{"compound": "O at the [1-10]-tilt Σ3 (112) coherent twin boundary in body-centered cubic W", "system": "interstitial dopant, areal concentration 8.13×10¹⁸ m⁻²", "method": "r2SCAN", "shortest O–W interatomic distance [Å]": 2.07, "net Bader charge of the O solute atom [e]": -1.32, "normal expansion relative to the clean grain boundary [Å]": 0.45}